First-principles data

intergranular diffusion of Cl along the Σ9 (221)[11̄0] symmetric tilt boundary in fcc Cu by r2SCAN (remark: this method missed its lab check; may depend on the cell's width) -> Cl interstitial/interstitialcy migration energy, [11̄0] direction 0.40 eV